formula	symmetry	case	method	average distance from Zr to its 10 nearest neighbors [Å]
ZrTaSiGe3	Pmm2	2 + 2 superlattice	r²SCAN	2.932